Mn2CrSbO6 (R3) by r²SCAN+U => net magnetization 0.0 μB per atom
NaAgS (Fddd) by DFT (PBE) => calculated band gap 2.0 eV
RbGa3 (I-4m2) by r2SCAN meta-GGA => V/N 25 Å³/atom
RbAuSe (Cmcm) by HSE06 hybrid DFT => calculated band gap 2.7 eV
Cr2SiB2 (Pmmn) by r2SCAN meta-GGA => bulk modulus B_0 237 GPa
Sc2ZrCl4 (P21/m) by r2SCAN meta-GGA => ΔE_f -1.9 eV/atom
YPt4Be4 (P42/nmc) by r2SCAN meta-GGA => net magnetization 0.0 μB per atom
Fe2O2(CO3) (Cmm2) by DFT (PBE) => ΔE_f -1.3 eV/atom